According to rev-vdW-DF2, SiF3CH3* dissociation into SiF2CH3* and F* on the Si-terminated C49-TiSi2(021) surface (a < c < b) (remark: not checked against measurements) has an energy of reaction with all species adsorbed separately of -0.26 eV. At the hybrid DFT (HSE06) level, Mo_i in ZrO2 (zirconium oxide) (Pca21, no. 29) (remark: this charge state isn't settled) shows a minimum Mo–O interatomic distance in charge state +6 of 1.83 Å, a minimum Mo–O interatomic distance in charge state +5 of 1.85 Å, a minimum Mo–O interatomic distance in charge state +4 of 1.93 Å, a minimum Mo–O interatomic distance in charge state +3 of 2.01 Å, a minimum Mo–O interatomic distance in charge state +2 of 2.03 Å and a minimum Mo–O interatomic distance in charge state +1 of 2.08 Å. According to r2SCAN+rVV10, 1T-PtSe2 (monolayer, free-standing), defect: Al adatom (remark: depends on the cell's size; the same atoms are lower as another defect; such values missed their lab check) has a trap level E_t − E_v (+/0) of 0.43 eV, a trap depth E_c − E_t (+/0) of 1.14 eV and a CTL (+1/0) w.r.t. vacuum of -5.52 eV. At the rev-vdW-DF2 level, the step Al(N(CH3)2)F2* → AlF2* + N(CH3)2* on the Al/Ni-terminated NiAl(110) surface (remark: this method missed its lab check) shows an activation energy from the adsorbed reactant of 0.97 eV and a saddle-point energy with respect to the gaseous reactant of -1.32 eV. At the hybrid DFT (HSE06) level, an added F atom (bonded to 1 Al at 1.74 Å; 1.5 Å into the amorphous Al2O3 from the interface) at an O vacancy with added 2 F (charge 0; 0.8 Å into the amorphous Al2O3 from the interface) in a stack of amorphous Al2O3 film on bixbyite-phase In2O3(001) (remark: one small model of the interface; includes a wider rearrangement of the stack) shows a ground-state IAO charge of F of -0.54 e. According to ωB97M-V//ωB97X-D3(BJ), the gas-phase dissociative electron attachment e⁻ + ZnCl(NEt2) → Zn(NEt2)⁻ + Cl (remark: not checked against measurements) has a minimum energy thermochemically required for the reaction at 0 K of 3.35 eV. At the DFT (PBEsol) level, the perovskite polymorph of SrHfO3 ((110) film, biaxial ε_∥ = +2%, SG Pnma) (remark: not checked against measurements) shows a strain energy relative to the unstrained cell of 42.5 meV per formula unit and an average biaxial stress (+ tensile, − compressive) of 5.2 GPa. According to DFT (PBEsol), HfPtSi (Pnma) (r2SCAN structure, axes b < a < c) has a ρλ along the a axis at constant λ of 168 ×10⁻¹⁶ Ω m², a ρ₀λ product along b (constant mean free path approximation) of 106 ×10⁻¹⁶ Ω m², a resistivity–mean free path product for transport along c, constant-λ approximation of 170 ×10⁻¹⁶ Ω m² and a resistivity-mean free path product ρλ in the constant-λ approximation (from the orientationally averaged conductivity) of 141 ×10⁻¹⁶ Ω m².